At the r2SCAN+rVV10 level, RbBiCuCl6 (C2) shows an energy above hull (E$_{hull}$) of 53 meV atom⁻¹, a cohesive energy of 3.02 eV per atom, a theoretical density of 3.45 g cm⁻³ and a formation energy E$_{f}$ calculated with spin–orbit coupling (SOC) of -1.262 eV per atom.
At the DFT (r2SCAN) level, ThCoSi$_{3}$ (I4mm) shows a worst-axis resistivity scaling figure of merit ρ$_{0}$ × λ of 32.5 ×10⁻¹⁶ Ω m².
According to r2SCAN+U, BaVSi$_{2}$O$_{7}$ (Cmcm) has an electron effective mass m$_{n}$* (density of states) of 14 m_e, a N$_{c}$ at 300 K of 1.3e+21 per cm³, a CB1–CB2 separation within the CBM spin channel of 0.00 eV, a m$_{h}$* of 33 m_e, a hole DOS effective mass of 23 m_e and a VB effective density of states at 300 K of 2.8e+21 per cm³.
At the DFT (r2SCAN) level, Sr$_{2}$NiAuP$_{2}$ (P$\bar{6}$m2) shows a λ$_{dip}$ (reflectance) of 720 nm and a R at the reflectance dip of 33 %.
According to DFT (r2SCAN), ZrNbSi (Pnma) has an absolute value of the nuclear quadrupole coupling constant of niobium of 15.0 MHz, a highest pure quadrupole resonance frequency of niobium of 2.34 MHz, an electric field gradient V$_{zz}$ at Si of -1.59 ×10²¹ V/m² and an asymmetry parameter of the electric field gradient at Si of 0.11.
At the r2SCAN+rVV10 level, CsGaS$_{3}$ (P2$_{1}$/c) shows an electron effective mass m* of 2.10 m_e.
According to r2SCAN+U, FeTi$_{3}$Sn$_{2}$(PO$_{4}$)$_{6}$ (P1) has a net spin moment of 0.11 μB per atom.
At the r2SCAN+rVV10 level, K$_{3}$Ga$_{2}$As$_{2}$ (Immm) shows a reflectivity (450 nm) of 28 %, a reflectivity (550 nm) of 30 %, a reflectivity (633 nm) of 27 % and a reflectivity (650 nm) of 27 %.
According to DFT (r2SCAN), Au$_{2}$PdSn (F$\bar{4}$3m) has a lightness (L*) of 77, a CIE a* of -3, a CIE b* of -1 and a C* (CIELAB color) of 3.
According to DFT (r2SCAN), Ba$_{6}$Sr$_{8}$Ni (R$\bar{3}$) has a d(log moment)/d(log volume) of 0.12 and a bulk modulus under hydrostatic loading of 10.8 GPa.
At the DFT (r2SCAN) level, CsAgF$_{3}$ (I4/mcm) shows a Pugh's ductility index (B/G) of 2.18, a longitudinal acoustic velocity of 3.61 km/s, a shear-wave speed c$_{s}$ of 1.92 km/s, a Debye sound velocity v$_{D}$ of 2.15 km/s, a characteristic Debye temperature Θ of 245 K and a minimum lattice contribution to the thermal conductivity of 0.61 W m⁻¹ K⁻¹.
According to DFT (r2SCAN), Y3Mg2Ag (P4/mmm) has a stiffness coefficient c$_{11}$ of 75.1 GPa, a stiffness coefficient c$_{12}$ of 41.0 GPa, a stiffness coefficient c$_{13}$ of 40.4 GPa, a stiffness coefficient c$_{33}$ of 62.2 GPa, a stiffness coefficient c$_{44}$ of 37.0 GPa and a stiffness coefficient c$_{66}$ of 39.1 GPa.